Calculated properties

Formula & Symmetry & Method & Volume [Å³ per atom] \\
\hline
ZnSnBi2 & I-42d & r2SCAN & 34.7 \\
Sn4SSeTe2 & C2/m, No. 12 & PBEsol & 27.9 \\
Ag5Pt & P-62m, No. 189 & PBEsol & 16.3 \\
Ge3Si2C & P3m1, No. 156 & PBEsol & 18.2 \\